Simulation summary

1. H-transfer step from adsorbed Ir(CH$_2$CHCH$_2$)$_2$ to the Ir(100) surface, Ir(CH$_2$CHCH$_2$)$_2$* → Ir(CH$_2$CHCH$_2$)(CH$_2$CHCH)* + H*: harmonic transition-state theory on optB88-vdW//rev-vdW-DF2 (remark: the same calculation in rev-vdW-DF2 missed its lab check on barriers) log10 of the forward rate constant in s⁻¹ at 200 °C 9.1, log10 of the forward rate constant in s⁻¹ at 300 °C 9.7, log10 of the forward rate constant in s⁻¹ at 400 °C 10.2, common logarithm of the rate constant of the back reaction in s⁻¹ per site, at 300 °C and unit coverages 5.9
2. solid SeOF2, molecular crystal, space group Pca21, 4 formula units per primitive cell: rev-vdW-DF2 (remark: the crystal's bond lengths may be wrong, to judge by measurements) ρ 3.453 g/cm^3, smallest unit cell dimension 5.506 Å, median of the three unit-cell edge lengths 6.112 Å, largest lattice constant 7.600 Å, lowest optical phonon frequency ω$_{opt}$(Γ) 38 cm⁻¹
3. surface reaction (CH$_3$)$_3$CNH$_2$_ads → CH$_3$C(CH$_2$)(CH$_3$)NH$_2$_ads + H_ads on Ru(0001) with 5.9 × 10¹⁴ cm⁻² of preadsorbed Cl, slab area 1.02 × 10⁻¹⁴ cm² per cell: harmonic transition-state theory on rev-vdW-DF2 (remark: this method missed its lab check on clean surfaces' barriers; any barrier to entering the layer is left out; may be too fast, as any rise to the separated fragments isn't counted) log10 γ (reaction probability per gas-phase collision with the surface, no blocking by the layer, 300 °C) -1.9
4. reaction Zr(MeCp)2* + H* → Zr(MeCp)* + MeCpH* on Al-terminated D023-ZrAl3(110), MeCpH: 1-methylcyclopentadiene: r²SCAN+rVV10//rev-vdW-DF2 (remark: the same calculation in rev-vdW-DF2 missed its lab check; the saddle is only one stage's, and another may be higher; DFT didn't follow the whole path; an earlier saddle may be higher) E$_a$ relative to separately adsorbed reactants 0.78 eV
5. gaseous Si(iBu)F2, name: difluoro(isobutyl)silicon: binary-encounter-Bethe (BEB) theory on G0W0 levels//ωB97X-D3(BJ) (remark: this method missed its lab check) peak electron-impact TICS 16.1 Å²
6. reaction H2* → 2 H* on Si-terminated tetragonal WSi2(112) precovered with 12.1 Si per nm², slab area 1.24 × 10⁻¹⁴ cm² per cell: harmonic transition-state theory on optB88-vdW//rev-vdW-DF2 (remark: the same calculation in rev-vdW-DF2 missed its lab check on clean surfaces' barriers; the surface itself rearranges) log10 of the forward rate constant in s⁻¹ at 200 °C 0.4, log10 of the forward rate constant in s⁻¹ at 300 °C 2.0, log10 of the forward rate constant in s⁻¹ at 400 °C 3.1, common logarithm of the rate constant of the back reaction in s⁻¹ per site, at 300 °C and unit coverages 1.0, log10 of the probability of reaction per surface impingement from the gas at 300 °C -9.5
7. the aqueous cleavage of the Si-Si bond of Si(SiH3)(OH)2-SiH3 (a cluster model of silicon) by water, 4 further explicit waters, in pure water, an alternative to the lowest path found, associative path: PBE0-D3(BJ)/SMD//B3LYP-D4 (remark: this method missed its lab check) Gibbs free energy of activation ΔG‡ at 25 °C for the greatest climb from the reactants or any previously reached minimum 85.8 kJ/mol
8. Hf$_{0.5}$Zr$_{0.5}$O$_2$ in space group Pca2₁ (No. 29), ε$_{xx}$ = ε$_{yy}$ = 0% referred to the polar phase's (101) plane, this phase's own lowest-energy orientation, one SQS realization, Hf$_{16}$Zr$_{16}$O$_{64}$: r²SCAN+rVV10 average Bader charge of Hf 2.73 e, average Bader charge of Zr 2.69 e, average Bader charge of O -1.36 e
9. an S vacancy near the interface of amorphous HfO2 on monolayer MoS2, 1.5 Å into the monolayer MoS2 from interface 2, total charge 0, reaction: the S vacancy + H2 → 2 H on its cations: HSE06+D3(BJ) (remark: one path at one site in one model; a lower spin state wasn't relaxed; not checked against measurements) energy at the top of the minimum-energy path relative to the unreacted neutral site and isolated H$_2$ 0.51 eV
10. hydrogen interstitial defect in a-In-Ti-O, In/Ti = 5/1: HSE06 hybrid DFT (remark: a learned potential made the glass; probably too shallow; leaves out levels buried in the valence band) σ(occupied KS H level) over sites, q = -1 0.17 eV
11. iron at the coincidence-lattice interface of molybdenum (110) with the oxygen-terminated (0001) face of α-quartz SiO$_2$, A = 1.19 nm² per solute, coincidence lattice of 17:6 surface meshes, azimuthal rotation 4.7°, SiO$_2$ strained by -0.9% and -4.3%: r2SCAN meta-GGA (remark: not checked against measurements; an idealized interface, with no sites tried inside the SiO2; the partner has distorted; the conductor would break within itself first; the fracture surfaces are metastable; the bare oxygen-rich face may have a lower form) free-surface segregation energy in molybdenum, solute on the Mo fracture surface, referenced to a bulk substitutional site (negative if bound) -0.59 eV
12. reaction Co(tmeda)Cl2* → Co(CH3N(CH3)CH2CHN(CH3)CH3)Cl2* + H* on Si-terminated CoSi2(111) precovered with 8.1 H per nm², 1.49 nm² cell, tmeda: tetramethylethylenediamine: rev-vdW-DF2 (remark: this method missed its lab check on clean surfaces' barriers; an adsorbed state may be short-lived; it may split as it lands; the layer has a lower arrangement that the search missed; the barrier may be too low, as DFT didn't follow the whole path) activation energy (E$_a$) relative to the adsorbed reactant state 1.88 eV